We ran GAM on monoclinic YScNb₃C₄ (Cm) (biaxial ε_∥ = +2.4%, (001) plane) and found that its calculated E_gap is 0.0 eV.
We ran r2SCAN meta-GGA on monoclinic Zn₈AlGa (C2/m) (biaxial ε_∥ = -1%, (001) plane) and found that its calculated E_gap is 0.0 eV.